NiPd₆Rh [P4/mmm] by DFT-r2SCAN -> nearest neighbours (Ni–Pd) 2.71 Å, nearest neighbours (Pd–Pd) 2.71 Å, nearest neighbours (Rh–Pd) 2.73 Å